Simulation summary

formula & space group & system & method & remark & result \\
\hline
Ag3AuIn8 & Ibam & - & r2SCAN & - & ρ_calc 8.881 g/cc; ⟨d_NN⟩ 2.914 angstrom; mean nearest-neighbour (NN) distance of silver for a coordination number of 10 2.944 angstrom \\
W2V2S7Se & P3m1 & substitutional arsenic impurity at the sulfur site (site 6 of 7), 1 out of 21 & rVV10 & - & mean density of states in a window of roughly ±0.4 eV centred on E_F 0.316 states/eV per atom; spin polarisation of the electronic states near the Fermi level -6.04 %; net magnetic moment of the simulation cell (spin only) 4.354 μB; maximum site-projected spin moment 0.776 μB \\
Sr4Pt2Pd & R-3m & - & PET-OMat-S (machine-learned potential) & - & E_form -0.66 eV atom⁻¹ \\
Sc2AsSe & P4/mmm & neutral antisite arsenic on the selenium sublattice, 32-atom supercell, referenced to the pure elements & SevenNet-l3i5 (machine-learned potential) & - & defect formation enthalpy ΔH_f 0.65 eV \\
TaPd2Cu & I4/mmm & neutral palladium vacancy, 32-atom supercell, referenced to the pure elements & r2SCAN & - & defect formation enthalpy ΔH_f 2.60 eV \\
Y4AuAg3 & P4/mmm & neutral silver vacancy (site 1 of 2), supercell of 32 atoms & r²SCAN+SOC & - & mean density of states in a window of roughly ±0.4 eV centred on E_F 0.687 states/eV per atom \\
2H delafossite YCuO2 & - & substitutional tantalum impurity at the yttrium site, 1 out of 8 & r²SCAN+rVV10 & doubtful: the moment doesn't fit the electron count, so bands are partly filled on this k-mesh & net magnetic moment of the simulation cell (spin only) 1 μB; maximum site-projected spin moment 0.438 μB \\
HfZr2Ti5N4 & Pmm2 & O substituting for N (next to 1 Hf and 5 Ti), 1 in 12 & HSE06 & - & mean density of states in a window of roughly ±0.4 eV centred on E_F 0.366 states/eV per atom \\